Calculated properties

| formula | symmetry | functional | longitudinal piezoelectric e constant maximised over direction [C/m2] | max. longitudinal piezo coefficient d [pC/N] | maximum shear piezoelectric coefficient d [pC/N] | absolute hydrostatic piezoelectric constant dh [pC/N] | largest longitudinal piezoelectric voltage constant [mV m/N] | highest thickness coupling coefficient k_t² [%] |
|---|---|---|---|---|---|---|---|---|
| NiP₂O₇ | P2₁ | r²SCAN+U | 0.45 | 4.1 | 8.9 | 0.7 | 43.2 | 1.5 |
| Mg₂ZnSe₂S | Cmc2₁ | r2SCAN | 0.46 | 8.3 | 10.8 | 0.6 | 112 | 3.2 |
| Ga₃PSe₃ | Pmn2₁ | r2SCAN | 0.24 | 2.8 | 6.2 | 1.6 | 27.5 | 0.6 |
| Y2AgBiO6 | R3 | r2SCAN | 1.46 | 13.3 | 11.1 | 13.4 | 78.8 | 11.5 |
| Cu2AlBSe4 | I-4 | r2SCAN | 0.09 | 1.1 | 3.8 | 0.0 | 13.2 | 0.1 |
| AsPO₅ | P2₁2₁2₁ | r2SCAN | 0.08 | 0.4 | 1.0 | 0.0 | 5.4 | 0.0 |
| BaSrAuP | F-43m | r²SCAN+rVV10 and r²SCAN | 0.21 | 5.4 | 9.3 | 0.0 | 18.7 | 0.2 |
| Bi₂CuFeO₆ | R3 | r²SCAN+U and HSE06 | 4.00 | 33.6 | 62.1 | 22.3 | 66.6 | 21.6 |
| Ba₂Nb₂O₇ | Cmc2₁ | r2SCAN | 5.33 | 69.4 | 72.9 | 59.7 | 132 | 38.4 |
| SrIrTeO₆ | P312 | r²SCAN and HSE06 | 0.10 | 1.3 | 3.0 | 0.0 | 13.6 | 0.1 |
| Na₂CdGe₂S₆ | Cc | r2SCAN | 0.37 | 16.6 | 28.0 | 3.8 | 196 | 4.0 |
| Sc₃GaO₆ | Cmc2₁ | r2SCAN | 0.59 | 3.6 | 9.0 | 0.5 | 24.1 | 0.9 |
| Zn₂PtO₄ | P4₃22 | r2SCAN | 0.00 | 0.0 | 0.3 | 0.0 | 0.0 | 0.0 |
| Zr3Ni4Bi2Sb2 | I-42m | r2SCAN | 0.09 | 0.8 | 1.6 | 0.0 | 3.8 | 0.0 |
| RhGeS | P2₁ | r2SCAN | 0.21 | 0.9 | 2.0 | 0.5 | 3.5 | 0.1 |
| ZrTiO4 | P21212 | r2SCAN | 0.01 | 0.6 | 6.1 | 0.0 | 1.0 | 0.0 |